Task: estimate the r2SCAN result for NaRuAlH6 in F-43m, cubic.
Answer: mass that it can give off as H2 3.85 %